DFT results

compound & space group & system & method & result \\
\hline
ThNi4Pt & Cmmm, no. 65 & - & DFT-r2SCAN & net magnetization 0.2 μ_B/atom \\
Co2O(SO4) & C2/m, no. 12 & - & DFT-r2SCAN & maximum spin polarization of the current over all directions 0.0 %; maximum altermagnetic spin splitting 0.00 eV; average altermagnetic (AM) splitting of opposite-spin bands 0.000 eV; energy of the lowest non-altermagnetic order relative to the lowest altermagnetic order -17.6 meV per magnetic atom \\
AlN2Cl3 & P6_3mc, no. 186 & - & r2SCAN+D4 & density ρ 1.77 g/cm³; formation energy with respect to competing phases 88 meV per atom \\
MnV2O4 & I4_1/a, no. 88 & double counting: following, kelvin: 1200 & PBEsol+DMFT at 1200 K & smaller of the magnetic-ion shares of the valence and conduction band edge states in DMFT, taken as 0 when no gap exists or a wide band sets it 85 % \\
Cu4In & I4/m, no. 87 & - & DFT-r2SCAN & E_form 0.0 eV per atom \\
EuMg2Sb2 & P-3m1, no. 164 & - & r2SCAN+rVV10 & bulk modulus K 44 GPa \\
AlGeSe & R-3m, no. 166 & - & r2SCAN+rVV10 & E_form -0.6 eV per atom \\
Ti2GaC MAX phase & - & compare: mixture & PBEsol against the same mixture & formation energy with respect to competing phases (PBEsol) -35 meV per atom \\